Simulation summary

rutile GeO2 (P42/mnm), Al on Ge's site next to N on O's site, charge +1, spin 1/2, about C1 symmetry, nucleus: Ge with 6 O at 1.82 to 2.03 Å, 2.78 Å from the atom with the most spin by PBEsol on HSE06 geometries (remark: this charge is never the stable one) => nuclear quadrupole coupling constant C_Q of ⁷³Ge 19.6 MHz, local spin population from Voronoi analysis 0.010 electrons